Calculated properties

MS1 gives Be5STe4 (R3m) (remark: doubtful: it includes the strain energy of another functional's geometry) an energy of formation of -0.54 eV per atom.

DFT-LDA gives double perovskite Ba$_{2}$MgTeO$_{6}$ an energy of formation of -2.68 eV per atom.

PET-OMAD-S (machine-learned potential) predicts that Ir$_{3}$PtAl$_{4}$ (P4/mmm) has an energy of formation of -0.92 eV per atom.

r²SCAN+rVV10 gives TiSi$_{2}$O$_{6}$ (P$\bar{3}$1m) an energy of formation of -3.06 eV per atom.

GGA-PBEsol gives Zr$_{2}$LiS$_{4}$ (P2/m) an energy of formation of -1.64 eV per atom.

GGA-PBEsol predicts that Cd$_{2}$Mg$_{2}$STe$_{2}$Se (Amm2) has an energy of formation of -0.75 eV per atom.

RPA@r²SCAN gives PdPtGe (F$\bar{4}$3m) an energy of formation of -0.40 eV per atom.

DFT-LDA gives ZrIrRhIn (I$\bar{4}$m2) an energy of formation of -0.73 eV per atom.

GGA-PBEsol gives MgAs$_{2}$O$_{6}$ (P$\bar{3}$1m) an energy of formation of -1.65 eV per atom.

r²SCAN gives Ba2SrRuSe6 (R-3) (remark: doubtful) an energy of formation of -1.27 eV per atom.

r²SCAN+rVV10 predicts that Zr2Se3Te (P3m1) has an energy of formation of -1.44 eV per atom.

r²SCAN gives CsAgC2 (P4/mmm) an energy of formation of 0.26 eV per atom.